With HSE, we obtain for ordered Mg$_{0.25}$Zn$_{0.75}$HfN$_{2}$ in C2 a computed smallest direct gap of 3.536 eV. Calculations on AlZnNd in P$\bar{6}$2m with v2-sregTM yield a magnetic moment of 1.26 μB/atom. Calculations on GeBr$_{4}$ (germanium tetrabromide) in C2/c (under 8 GPa) with HSE06+BSE yield a binding energy of the lowest direct exciton of 0.711 eV, an energy of the lowest bright exciton of 3.235 eV and a refractive index at 589 nm with excitons of 2.300. With r²SCAN, we obtain for BiSnTl in R3m (remark: doubtful: it includes the strain energy of another functional's geometry) a formation energy of 0.05 eV/atom. With PET-OMAD-S (machine-learned potential), we obtain for In$_{4}$B$_{3}$As$_{7}$ in R3m a formation energy of 0.23 eV/atom. With HSE06+D3(BJ), we obtain for C$_{3}$H$_{5}$Cl$_{5}$NNb in Pna2$_{1}$ a formation energy of -0.64 eV/atom. Calculations on InGa$_{2}$B$_{2}$Bi$_{5}$ in R3m ((0001) biaxial strain, ε = +3.6%) with SCAN yield a density of states within about 0.2 eV of the Fermi level of 0.205 states/eV per atom. With optB86b-vdW, we obtain for C$_{2}$As$_{2}$Te$_{3}$ in Pnma a computed band gap of 0.31 eV. With GGA-PBEsol, we obtain for PbCl$_{2}$F in I4/mmm a volume of 32.0 Å³/atom. With r2SCAN+rVV10, we obtain for SiSbTe3 in #8 (ordered, space group Cm, 33% unlike pairs) a lattice constant a of 7.009 Å, a lattice constant b of 4.044 Å, a lattice constant c of 10.59 Å, a density of 6.046 g/cm³ and a mean distance to the nearest neighbour of 2.874 Å. With GGA-PBEsol, we obtain for Zn$_{3}$Pt$_{2}$Ce in P6/mmm ((0001) biaxial strain, ε = -2%) a magnetic moment of 0.05 μB/atom. Calculations on a two-dimensional (2D) nanosheet of ordered W$_{0.5}$Mo$_{0.5}$O$_{3}$ (-1% in-plane biaxial strain) with GGA-PBEsol (remark: doubtful) yield an ionization potential of 8.79 eV. With BEEF-vdW, we obtain for ZnNiCoO$_{4}$ in Imma (under 10 GPa) a density of states within about 0.4 eV of the Fermi level of 0.297 states/eV per atom, a spin polarisation near the Fermi level of 82.62 % and a largest spin moment on one atom of 0.809 μB. With PET-MAD-S 1.6 (machine-learned potential), we obtain for ordered MgGeP$_{0.5}$Sb$_{1.5}$ in C2 a volume of 28.8 Å³/atom. Calculations on Pd$_{9}$MnTa$_{2}$ in I4/mmm (uniaxial [100] strain of -2.4%) with HSE (remark: not the ground state) yield a computed band gap of 0.00 eV. With MS-PBEl, we obtain for Cu3Ag in P63/mmc a formation energy of 0.09 eV/atom. With SevenNet-0+D3(BJ) (machine-learned potential), we obtain for Cu2In2SiGeSe8 in C2 a formation energy of -0.38 eV/atom. Calculations on ordered Cs$_{0.5}$Rb$_{1.5}$RhSb$_{2}$ in Amm2 with GGA-PBEsol yield a computed band gap of 0.00 eV. Calculations on In$_{2}$Rh$_{4}$HfSi in P4/mmm with rVV10 yield a computed band gap of 0.00 eV. With PBEsol+D3(BJ), we obtain for KBa2O6Br in Fm-3m a formation energy of -1.55 eV/atom. Calculations on ZrPbSe$_{3}$ in Pm$\bar{3}$m with HSE yield a density of 6.339 g/cm³, a mean distance to the nearest neighbour of 2.813 Å, a lattice constant a of 5.195 Å and a mean distance from the Se site to its 2 nearest neighbours of 2.598 Å. Calculations on Ga$_{2}$B$_{2}$NAs$_{3}$ in Amm2 with GGA-PBEsol yield a density of states within about 0.2 eV of the Fermi level of 0.145 states/eV per atom. With DD-PBE0, we obtain for Cs2GeCl3Br in I4mm (on the lattice of Cs2SnCl3Br) (remark: doubtful: differences from other cells or methods may come from unequal k-meshes, smearings or other settings) a computed band gap of 3.60 eV. Calculations on MoTiGe in Pnma (uniaxial [010] strain of -1%) with GGA-PBEsol yield a density of states within about 0.4 eV of the Fermi level of 0.550 states/eV per atom, an energy relative to the unstrained cell of 0.863 meV/atom and a uniaxial stress, positive in tension of -1.699 GPa.